Formula, Symmetry, Theory, Result, measured
ordered Ga0.25Al0.75As, Amm2, HSE06 hybrid DFT, calculated band gap 2.0 eV, "Ga0.25Al0.75As (alloy, F-43m): band gap = 2.0 eV (300 K, indirect, Schottky barrier photoresponse)"
NaAgS, P-6m2, WC, density of states within about 0.2 eV of the Fermi energy 0.049 states/eV per atom, -